DFT results

Compound & Symmetry & Method & Remark & Highest Γ-point phonon frequency [cm-1] \\
\hline
Eu-Pb compound EuPb3 & #221 & GGA-PBEsol & not the ground state; without LO-TO splitting & 107 \\